Pt-Ni-Zn compound Pt2NiZn in P4/mmm, point defect Co_Ni, 1 of 8 replaced; DFT (PBEsol); density of states within about 0.4 eV of the Fermi level 0.955 states/eV per atom; spin polarisation near the Fermi level -1.86 %; net spin moment of the cell 1.298 μB; largest spin moment on one atom 1.716 μB
Hf-Ti-Cu compound HfTiCu in P4/nmm, (001)-oriented surface, thickness t = 10.6 Å; hybrid DFT (HSE06); density of states within about 0.2 eV of the Fermi level 0.916 states/eV per atom